compound  space group  system  theory  E<sub>surf</sub> [J/m2]
ScWTc<sub>2</sub>  Fm-3m, No. 225  (331) face  r²SCAN  2.74
NiSn<sub>2</sub>  Fm-3m, No. 225  (211) face, non-spin-polarized  r²SCAN  0.79
PbCl2-type BaBrCl  Pnma  (101) surface  r²SCAN+rVV10  0.40
Ti<sub>2</sub>VIn  Fm-3m, No. 225  (331) face  r²SCAN  1.83
Zr<sub>5</sub>TiN<sub>6</sub>  C2/m, No. 12  (10-1) face  r²SCAN  1.54
K<sub>2</sub>BaF<sub>4</sub>  I4<sub>1</sub>/amd, No. 141  (001) face  r²SCAN  0.39
CoSn  P213  (210) surface  r²SCAN  0.74
LaCo<sub>2</sub>GeN  Cmcm, No. 63  (112) face  r²SCAN  1.11
Cs<sub>3</sub>NaPb<sub>4</sub>  Cmcm, No. 63  (110) face  r²SCAN  0.18
chalcopyrite copper aluminium diselenide  -  (110) face  r²SCAN  0.47
Ba<sub>4</sub>GdCu<sub>3</sub>O<sub>9</sub>  Pm-3n, No. 223  (210) face  r²SCAN  1.11
Fe<sub>6</sub>GeB<sub>2</sub>  C2/m, No. 12  (22-1) face  r²SCAN  2.01